First-principles data

In2TeS [Pmn2_1] | r2SCAN (remark: doubtful: it relaxed to a cell whose proportions differ from the given one's by over 8%) | V/N 30.1 Å³ per atom
KBiO2 [C2/c], (100) face, 12.8 Å film | HSE06 | nearest-neighbor distance averaged over all atoms 2.206 Å | film thickness t from the outermost nuclear positions 11.69 Å | shortest interatomic distance 2.052 Å
YZnGa5 [P4/mmm], Sn substituting for Ga (11-fold site), 1 in 20 | PET-OMAD-S (machine-learned potential) | energy of substitution 0.27 eV
BaLa3 [P4/mmm], (110) face, 13.1 Å film | r²SCAN+SOC | WF 2.52 eV
ScPt2In [P4/mmm], (110) surface, 21.9 Å film | HSE06 | calculated band-gap energy 0.00 eV
Al3B2As5 [I-4m2], neutral Al vacancy (site 1 of 2), 50-atom cell, from the pure elements | r²SCAN+D3(BJ) (remark: doubtful: it includes the strain energy of another functional's geometry) | E_f 2.84 eV
MnCo5Ga4 [P4/mmm], (101) face, 11.1 Å film | r2SCAN (remark: doubtful) | nearest-neighbor distance averaged over all atoms 2.439 Å | film thickness t from the outermost nuclear positions 10.76 Å | shortest interatomic distance 2.378 Å
TaPtSe2Te2 [P-3m1], As at the Se position, 1 in 8 | BEEF-vdW | DOS near EF (about ±0.4 eV) 0.428 states/eV per atom
KBr2 [C2/m], (010) face, 9.8 Å film | HSEsol | calculated band-gap energy 3.29 eV
In2Al3P4Sb [Cm], (010) face, 6.1 Å film | PET-OMat-S (machine-learned potential) | surface energy 0.66 J m-2
Ni3Cu [P4/mmm] | PBEsol+DMFT | maximum long-time d-shell magnetic moment in the paramagnetic phase 0.312 μB | maximum instantaneous local moment of a d shell 1.026 μB | mass enhancement m*/m 2.229
IrNi2Sb6 [P-31m], (11-20) face, 13.3 Å film | PBEsol | WF 4.66 eV